Simulation summary

Crystal & Symmetry & System & Theory & Remark & Result \\
\hline
InSc2AlN4 & P-4m2 & - & MACE-MPA-0 (machine-learned potential) & without LO-TO splitting & ω$_{max}$(Γ) 658 1/cm \\
ZrPtS$_4$ & C2/m & +1.6% uniaxial strain along [001] & rVV10 & - & theoretical band gap 0.35 eV \\
Li$_{12}$Au$_4$SO$_{11}$ & Amm2 & -0.75% uniaxial strain along [010] & GGA-PBEsol & - & largest Au–ligand distance in the first coordination shell 2.234 Å; mean transverse strain ε$_{trans}$ 0.218 % \\
CdSn$_5$O$_6$ & Cm & - & PBE+D3(BJ) & - & m$_e$* 0.44 m_e \\
ordered CaCl$_{1.5}$Br$_{0.5}$ & P3m1 & - & PBE+D3(BJ) & - & hole conductivity effective mass (directional harmonic mean) 1.501 m_e; shear modulus (VRH average) 9.15 GPa; Hill-averaged Young's modulus 23.20 GPa; c$_{11}$ 46.55 GPa; c$_{12}$ 12.25 GPa \\
Ag$_5$In$_4$Sn & Cm & - & r²SCAN & - & shortest In–X distance (X in the first shell) 2.871 Å; largest In–ligand distance in the first coordination shell 3.797 Å \\
CoNiAu$_2$Sn$_4$ & P2/m & +3% biaxial strain in the (100) plane, other dimensions held & GGA-PBEsol & - & average DOS within approximately ±0.2 eV of the Fermi level 0.532 states/eV per atom; energy difference ΔE with respect to the unstrained lattice 24.45 meV atom⁻¹; direction-averaged in-plane stress σ$_{ip}$ (positive for tension) 6.474 GPa \\
ordered PtS$_{0.75}$Se$_{1.25}$ & P3m1 & +1.5% shear strain between [0001] and [1-100] & MS2 & - & average DOS within approximately ±0.4 eV of the Fermi level 0.158 states/eV per atom \\